Simulation summary

Be3HgZn3Te7 (R3m)
functional: r2SCAN
mean atomic volume: 27 Å3/atom